Computed values

According to DFT (PBEsol), Mn4Fe2Pb3Ge3 (Pmmm) (1 + 1 superlattice) has a mean distance from Pb to its 6 nearest neighbours of 2.658 Å.